Computed values

organosilicate glass (SiCOH) with two methyl groups to three Si (modelled as Si27C18O45H54), one Ne atom, at one cell's lowest site, centred 2.25 Å from the nearest atom of the undisturbed glass, closest contact Ne to H 2.54 Å, at rest by r2SCAN+rVV10 (remark: the glass is a bond-switching model) -> ω_harm of the guest (highest mode, fixed host) 80 cm^-1, 2nd highest guest harmonic frequency in the frozen-host approximation 60 cm^-1, 3rd highest guest harmonic frequency in the frozen-host approximation 50 cm^-1
Si36O75H6 model of amorphous SiO2 with a 1:6 OH-to-Si ratio, one HF molecule, at the TS, bottleneck of one cell, ring = 13 Si + 13 O, d(bottleneck center–nearest atom) = 2.08 Å in the unperturbed host, guest–host d_min = 1.59 Å for H···O by r2SCAN+rVV10 (remark: the glass is a bond-switching model) -> ω_harm of the guest (highest mode, fixed host) 3350 cm^-1, 2nd highest guest harmonic frequency in the frozen-host approximation 910 cm^-1, 3rd highest guest harmonic frequency in the frozen-host approximation 740 cm^-1, 4th highest harmonic vibrational wavenumber of the guest in the rigid glass 300 cm^-1, 5th highest harmonic vibrational wavenumber of the guest in the rigid glass 160 cm^-1
amorphous organosilicate dielectric (SiCOH) averaging 0.33 methyl groups per silicon atom (simulated as Si30C10O55H30), one CO2 molecule, single-cell bottleneck, center-to-nearest-atom distance 1.24 Å in the pristine glass, closest approach 2.37 Å between C and H, evaluated at the transition state by r2SCAN+rVV10 (remark: the glass is a bond-switching model; one of the path's saddles is unconfirmed, so the barrier may be too low) -> 7th highest harmonic vibrational wavenumber of the guest in the rigid glass 130 cm^-1, 8th highest harmonic vibrational wavenumber of the guest in the rigid glass 50 cm^-1
low-density amorphous form of SiO2, one H2O molecule, single-cell bottleneck, center-to-nearest-atom distance 3.12 Å in the pristine glass, closest approach 2.25 Å between H and O, evaluated at the transition state by r2SCAN+rVV10 (remark: the glass is a bond-switching model; a lower path may be missing) -> ω_harm of the guest (highest mode, fixed host) 3870 cm^-1, 2nd highest guest harmonic frequency in the frozen-host approximation 3760 cm^-1, 3rd highest guest harmonic frequency in the frozen-host approximation 1600 cm^-1, 4th highest harmonic vibrational wavenumber of the guest in the rigid glass 290 cm^-1, 5th highest harmonic vibrational wavenumber of the guest in the rigid glass 230 cm^-1, 6th highest harmonic vibrational wavenumber of the guest in the rigid glass 170 cm^-1
fluorosilicate glass (SiOF) with 7% F (modelled as Si36F8O68), one H2 molecule, at one cell's bottleneck, in a ring of 7 Si and 7 O atoms, centred 2.06 Å from the nearest atom of the undisturbed glass, closest contact H to O 2.37 Å, at the transition state by r2SCAN+rVV10 (remark: the glass is a bond-switching model) -> ω_harm of the guest (highest mode, fixed host) 4430 cm^-1, 2nd highest guest harmonic frequency in the frozen-host approximation 630 cm^-1, 3rd highest guest harmonic frequency in the frozen-host approximation 390 cm^-1, 4th highest harmonic vibrational wavenumber of the guest in the rigid glass 350 cm^-1, 5th highest harmonic vibrational wavenumber of the guest in the rigid glass 130 cm^-1
amorphous silicon nitride with 20 at.% incorporated H (SiN:H, simulated as Si44N62H26), one triplet O2 molecule, bottleneck in one amorphous cell, ringed by 7 Si and 7 N atoms, centred 1.27 Å from the closest atom of the unperturbed matrix, shortest contact d(O–H) = 1.76 Å, at the TS by r2SCAN+rVV10 (remark: the glass is a bond-switching model; the search can miss sites where the gas takes an electron or reacts; for the intact gas, which may also react with the glass; the gas is partly an ion, which semilocal DFT favours; some of the gas's spin passes to the glass) -> ω_harm of the guest (highest mode, fixed host) 1180 cm^-1, 2nd highest guest harmonic frequency in the frozen-host approximation 460 cm^-1, 3rd highest guest harmonic frequency in the frozen-host approximation 360 cm^-1, 4th highest harmonic vibrational wavenumber of the guest in the rigid glass 310 cm^-1, 5th highest harmonic vibrational wavenumber of the guest in the rigid glass 300 cm^-1
amorphous silicon oxycarbide with 9% C and no H (modelled as Si42C10O64), one CH4 molecule, at one cell's bottleneck, in a ring of 10 Si, 1 C and 9 O atoms, centred 2.34 Å from the nearest atom of the undisturbed glass, closest contact H to O 2.04 Å, at the transition state by r2SCAN+rVV10 (remark: the glass is a bond-switching model) -> ω_harm of the guest (highest mode, fixed host) 3270 cm^-1, 2nd highest guest harmonic frequency in the frozen-host approximation 3170 cm^-1, 3rd highest guest harmonic frequency in the frozen-host approximation 3170 cm^-1, 4th highest harmonic vibrational wavenumber of the guest in the rigid glass 3050 cm^-1, 5th highest harmonic vibrational wavenumber of the guest in the rigid glass 1590 cm^-1, 6th highest harmonic vibrational wavenumber of the guest in the rigid glass 1550 cm^-1
B- and P-doped silica glass with B:P:Si = 3:2:14 (simulated as Si28B6P4O75), one H2O molecule, migration saddle point at a single cell's bottleneck, within a ring of 6 Si, 3 B, 1 P and 10 O, nearest atom of the unperturbed glass 1.98 Å from the center, H–O the shortest contact at 1.77 Å by r2SCAN+rVV10 (remark: the glass is a bond-switching model) -> ω_harm of the guest (highest mode, fixed host) 3790 cm^-1, 2nd highest guest harmonic frequency in the frozen-host approximation 3700 cm^-1, 3rd highest guest harmonic frequency in the frozen-host approximation 1630 cm^-1, 4th highest harmonic vibrational wavenumber of the guest in the rigid glass 550 cm^-1, 5th highest harmonic vibrational wavenumber of the guest in the rigid glass 500 cm^-1, 6th highest harmonic vibrational wavenumber of the guest in the rigid glass 380 cm^-1
organosilica glass (SiCOH) with equimolar CH3 and Si (model composition Si22C22O33H66), one N2 molecule, energetically preferred site in one glass model, centered 2.39 Å from the nearest atom of the unperturbed network, closest approach N–H at 2.76 Å, guest at rest by r2SCAN+rVV10 (remark: the glass is a bond-switching model) -> ω_harm of the guest (highest mode, fixed host) 2500 cm^-1, 2nd highest guest harmonic frequency in the frozen-host approximation 110 cm^-1, 3rd highest guest harmonic frequency in the frozen-host approximation 100 cm^-1, 4th highest harmonic vibrational wavenumber of the guest in the rigid glass 90 cm^-1, 5th highest harmonic vibrational wavenumber of the guest in the rigid glass 70 cm^-1, 6th highest harmonic vibrational wavenumber of the guest in the rigid glass 50 cm^-1
HfSiO4 with an amorphous structure, one H2 molecule, energetically preferred site in one glass model, centered 2.56 Å from the nearest atom of the unperturbed network, closest approach H–O at 2.45 Å, guest at rest by r2SCAN+rVV10 (remark: a learned potential made the glass) -> ω_harm of the guest (highest mode, fixed host) 4180 cm^-1, 2nd highest guest harmonic frequency in the frozen-host approximation 740 cm^-1, 3rd highest guest harmonic frequency in the frozen-host approximation 410 cm^-1, 4th highest harmonic vibrational wavenumber of the guest in the rigid glass 390 cm^-1, 5th highest harmonic vibrational wavenumber of the guest in the rigid glass 320 cm^-1, 6th highest harmonic vibrational wavenumber of the guest in the rigid glass 280 cm^-1
TiO2 with an amorphous structure, one H2O molecule, energetically preferred site in one glass model, centered 1.9 Å from the nearest atom of the unperturbed network, closest approach H–O at 1.45 Å, guest at rest by r2SCAN+rVV10 (remark: a learned potential made the glass; for the intact gas, which may also react with the glass) -> 7th highest harmonic vibrational wavenumber of the guest in the rigid glass 460 cm^-1, 8th highest harmonic vibrational wavenumber of the guest in the rigid glass 360 cm^-1, 9th highest harmonic vibrational wavenumber of the guest in the rigid glass 260 cm^-1
amorphous MgSiO3, one H2 molecule, at one cell's bottleneck, in a ring of 2 Mg, 2 Si and 4 O atoms, centred 1.8 Å from the nearest atom of the undisturbed glass, closest contact H to Mg 1.86 Å, at the transition state by r2SCAN+rVV10 (remark: a learned potential made the glass; a lower path may be missing) -> ω_harm of the guest (highest mode, fixed host) 4370 cm^-1, 2nd highest guest harmonic frequency in the frozen-host approximation 1190 cm^-1, 3rd highest guest harmonic frequency in the frozen-host approximation 1040 cm^-1, 4th highest harmonic vibrational wavenumber of the guest in the rigid glass 810 cm^-1, 5th highest harmonic vibrational wavenumber of the guest in the rigid glass 420 cm^-1
ZrO2 with an amorphous structure, one He atom, at the TS, bottleneck of one cell, ring = 4 Zr + 4 O, d(bottleneck center–nearest atom) = 1.54 Å in the unperturbed host, guest–host d_min = 1.93 Å for He···O by r2SCAN+rVV10 (remark: a learned potential made the glass; bonds of the glass change) -> ω_harm of the guest (highest mode, fixed host) 940 cm^-1, 2nd highest guest harmonic frequency in the frozen-host approximation 670 cm^-1
Al2O3 with an amorphous structure, one Ne atom, guest at the transition state, in the ring of 5 Al and 5 O forming one cell's bottleneck, centered 1.82 Å from the nearest atom of the guest-free glass, with a closest Ne–Al contact of 2.01 Å by r2SCAN+rVV10 (remark: a learned potential made the glass) -> ω_harm of the guest (highest mode, fixed host) 480 cm^-1, 2nd highest guest harmonic frequency in the frozen-host approximation 320 cm^-1
Si46N32C26H28 model of a-SiCN:H at 21 at% H, one H2O molecule, solute at rest in its lowest-energy site in one amorphous cell, centred 2.05 Å from the nearest atom of the solute-free host, minimum solute–host separation r(H–H) = 2.00 Å by r2SCAN+rVV10 (remark: the glass is a bond-switching model; for the intact gas, which may also react with the glass) -> ω_harm of the guest (highest mode, fixed host) 3690 cm^-1, 2nd highest guest harmonic frequency in the frozen-host approximation 3580 cm^-1, 3rd highest guest harmonic frequency in the frozen-host approximation 1620 cm^-1, 4th highest harmonic vibrational wavenumber of the guest in the rigid glass 500 cm^-1, 5th highest harmonic vibrational wavenumber of the guest in the rigid glass 450 cm^-1, 6th highest harmonic vibrational wavenumber of the guest in the rigid glass 410 cm^-1
Al2SiO5 with an amorphous structure, one H2O molecule, energetically preferred site in one glass model, centered 2.23 Å from the nearest atom of the unperturbed network, closest approach H–O at 1.61 Å, guest at rest by r2SCAN+rVV10 (remark: a learned potential made the glass; bonds of the glass change; for the intact gas, which may also react with the glass) -> 7th highest harmonic vibrational wavenumber of the guest in the rigid glass 430 cm^-1, 8th highest harmonic vibrational wavenumber of the guest in the rigid glass 250 cm^-1, 9th highest harmonic vibrational wavenumber of the guest in the rigid glass 190 cm^-1
hydrogenated amorphous carbon (a-C:H) with 36% H (modelled as C96H54), one N2 molecule, at one cell's lowest site, centred 2.67 Å from the nearest atom of the undisturbed glass, closest contact N to H 2.53 Å, at rest by r2SCAN+rVV10 (remark: the glass is a bond-switching model; for the intact gas, which may also react with the glass) -> ω_harm of the guest (highest mode, fixed host) 2470 cm^-1, 2nd highest guest harmonic frequency in the frozen-host approximation 130 cm^-1, 3rd highest guest harmonic frequency in the frozen-host approximation 110 cm^-1, 4th highest harmonic vibrational wavenumber of the guest in the rigid glass 90 cm^-1, 5th highest harmonic vibrational wavenumber of the guest in the rigid glass 70 cm^-1, 6th highest harmonic vibrational wavenumber of the guest in the rigid glass 40 cm^-1
amorphous SiOCN with 11% H (modelled as Si40O40N18C10H14), one Ne atom, at one cell's bottleneck, in a ring of 11 Si, 2 C, 2 N and 7 O atoms, centred 2.25 Å from the nearest atom of the undisturbed glass, closest contact Ne to H 2.30 Å, at the transition state by r2SCAN+rVV10 (remark: the glass is a bond-switching model; the top is approximate, as no saddle converged) -> ω_harm of the guest (highest mode, fixed host) 140 cm^-1, 2nd highest guest harmonic frequency in the frozen-host approximation 120 cm^-1
carbon-bridged OSG (SiCOH) with bridging CH2:O = 1:3 (model Si32C16O48H32), one HF molecule, transition state at the bottleneck of one cell, in a ring of 7 Si, 1 C and 6 O atoms, centered 2 Å from the nearest atom of the unperturbed glass, shortest contact H–O 1.45 Å by r2SCAN+rVV10 (remark: the glass is a bond-switching model) -> ω_harm of the guest (highest mode, fixed host) 3270 cm^-1, 2nd highest guest harmonic frequency in the frozen-host approximation 940 cm^-1, 3rd highest guest harmonic frequency in the frozen-host approximation 740 cm^-1, 4th highest harmonic vibrational wavenumber of the guest in the rigid glass 370 cm^-1, 5th highest harmonic vibrational wavenumber of the guest in the rigid glass 200 cm^-1
Si36N22C28H54 model of a-SiCN:H at 39 at% H, one NO molecule, at one cell's bottleneck, in a ring of 13 Si, 10 C and 3 N atoms, centred 1.89 Å from the nearest atom of the undisturbed glass, closest contact N to H 2.14 Å, at the transition state by r2SCAN+rVV10 (remark: the glass is a bond-switching model; the search can miss sites where the gas takes an electron or reacts) -> ω_harm of the guest (highest mode, fixed host) 1950 cm^-1, 2nd highest guest harmonic frequency in the frozen-host approximation 220 cm^-1, 3rd highest guest harmonic frequency in the frozen-host approximation 170 cm^-1, 4th highest harmonic vibrational wavenumber of the guest in the rigid glass 150 cm^-1, 5th highest harmonic vibrational wavenumber of the guest in the rigid glass 110 cm^-1
hydrogenated a-SiC containing 42 atom % H (Si40C44H60 supercell), one CH4 molecule, TS at the bottleneck of a single cell, center 1.55 Å from the nearest atom of the guest-free glass, closest contact d(H···H) = 1.59 Å by r2SCAN+rVV10 (remark: the glass is a bond-switching model) -> 7th highest harmonic vibrational wavenumber of the guest in the rigid glass 1340 cm^-1, 8th highest harmonic vibrational wavenumber of the guest in the rigid glass 1320 cm^-1, 9th highest harmonic vibrational wavenumber of the guest in the rigid glass 1310 cm^-1, 10th highest harmonic vibrational wavenumber of the guest in the rigid glass 590 cm^-1, 11th highest harmonic vibrational wavenumber of the guest in the rigid glass 440 cm^-1, 12th highest harmonic vibrational wavenumber of the guest in the rigid glass 360 cm^-1
amorphous AlN, one N2 molecule, at one cell's lowest site, centred 2.11 Å from the nearest atom of the undisturbed glass, closest contact N to Al 1.90 Å, at rest by r2SCAN+rVV10 (remark: a learned potential made the glass; for the intact gas, which may also react with the glass; the gas is partly an ion, which semilocal DFT favours) -> ω_harm of the guest (highest mode, fixed host) 2060 cm^-1, 2nd highest guest harmonic frequency in the frozen-host approximation 490 cm^-1, 3rd highest guest harmonic frequency in the frozen-host approximation 400 cm^-1, 4th highest harmonic vibrational wavenumber of the guest in the rigid glass 350 cm^-1, 5th highest harmonic vibrational wavenumber of the guest in the rigid glass 280 cm^-1, 6th highest harmonic vibrational wavenumber of the guest in the rigid glass 180 cm^-1
InGaZnO4 with an amorphous structure, one He atom, transition state at the bottleneck of one cell, in a ring of 2 Ga, 2 Zn and 4 O atoms, centered 1.26 Å from the nearest atom of the unperturbed glass, shortest contact He–O 2.07 Å by r2SCAN+rVV10 (remark: a learned potential made the glass; bonds of the glass change; the energy may include a settling of the glass) -> ω_harm of the guest (highest mode, fixed host) 760 cm^-1, 2nd highest guest harmonic frequency in the frozen-host approximation 460 cm^-1
Ta2O5 with an amorphous structure, one He atom, energetically preferred site in one glass model, centered 2.79 Å from the nearest atom of the unperturbed network, closest approach He–O at 2.80 Å, guest at rest by r2SCAN+rVV10 (remark: a learned potential made the glass) -> ω_harm of the guest (highest mode, fixed host) 190 cm^-1, 2nd highest guest harmonic frequency in the frozen-host approximation 120 cm^-1, 3rd highest guest harmonic frequency in the frozen-host approximation 70 cm^-1